Formula	Space group	Case	Theory	Remark	Result
tetragonal intermetallic PtAgCu$_3$	I4mm, No. 107	neutral Cu vacancy (next to 9 Cu and 4 Pt), vs. pure elements, 45 atoms/cell	PBEsol	-	E$_f$ 1.22 eV
zinc-blende InAs	F-43m	Cl substituting for As, 1 in 16	r²SCAN	doubtful	substitutional energy 0.97 eV
hexagonal barium nickel trioxide	P6$_3$mc, No. 186	Ti substituting for Ni, 1 out of 6	PBEsol+U	-	theoretical width of the largest electronic gap close to E$_F$ 1.466 eV; theoretical occupied-unoccupied gap 1.466 eV
tetragonal NiAlNO	P4/nmm, No. 129	(100) surface, slab thickness = 5.3 Å	PBEsol	-	N(E) within ~0.2 eV of E$_F$ 0.379 states/eV per atom; near-E$_F$ spin polarization 18.56 %; maximum spin magnetic moment on a single atom 0.381 Bohr magnetons